Simulation summary

With r2SCAN+rVV10, we obtain for KPaP2 (R-3m) an average QTAIM atomic volume of K of 21.9 Å^3, an average QTAIM atomic volume of Pa of 20.9 Å^3 and an average QTAIM atomic volume of P of 33.5 Å^3.
With r2SCAN+rVV10, we obtain for Tl₃ICl₂ (#71) a band center ε_3p − E_VBM of occupied Cl states of -2.56 eV.
Calculations on ScZnGa₅ (#123) with r²SCAN yield a C_abs/V of a small sphere in water (400–700 nm) of 10 μm²/μm³ and a C_abs/V of a small sphere in water (700–1350 nm) of 2.4 μm²/μm³.
With r2SCAN+rVV10, we obtain for BaAsS₃ (#14) a hydrostatic pressure coefficient of the energy gap of 15.3 meV/GPa, a calculated band gap volume deformation potential of -0.43 eV and a bulk modulus B of 28.0 GPa.
Calculations on Mg₅Pd₆Sb (#65) with r²SCAN yield a plasma frequency ω_p of 5.44 eV, a Fermi-surface rms average of v_F of 7.14 ×10⁵ m/s, a λ × ρ_0 of 12.5 ×10⁻¹⁶ Ω m², a ħω_p,min of 5.24 eV, a ħω_p (max) of 5.58 eV and a resistivity × MFP along the best axis of 12.1 ×10⁻¹⁶ Ω m².
Calculations on FeCrN₂ (#122) with r²SCAN yield an incompressibility of 193 GPa.
Calculations on Ca3Mg3In8 (Immm) with r²SCAN yield a width of the energy range where the principal components of Re ε differ in sign of 0.00 eV and a mean ε2 over 800–2500 nm (interband only, no Drude term) of 38.
Calculations on Mn₃Ni₅ (#65) with r²SCAN yield a mean Bader effective charge Q_B of Mn of 0.56 e and a mean Bader effective charge Q_B of Ni of -0.34 e.
Calculations on MgFe₂Al₉ (#191) with r²SCAN yield a main component V_zz of the EFG tensor at Mg of 0.11 ×10²¹ V/m², an EFG asymmetry parameter η at the Mg site of 0.02, a size of the Mg NMR quadrupolar coupling C_Q of 0.515 MHz, a max. NQR freq. (Mg) of 0.155 MHz, a main component V_zz of the EFG tensor at Fe of 4.19 ×10²¹ V/m² and an EFG asymmetry parameter η at the Fe site of 0.06.
With r²SCAN, we obtain for Sc₆GeSb₂Se₃ (#12) an elastic tensor component C44 of 69.2 GPa, an elastic tensor component C55 of 41.6 GPa, an elastic tensor component C66 of 41.6 GPa, an elastic tensor component C15 of 9.0 GPa, an elastic tensor component C25 of -6.6 GPa and an elastic tensor component C35 of -6.1 GPa.
Calculations on MgFe(SeO₄)₂ (#119) with r2SCAN+U yield a paramagnetic Curie temperature θ_p of -25 K.
Calculations on FrAs₄O₆Br (#191) with r2SCAN+rVV10 yield a m_e* of 0.41 m_e.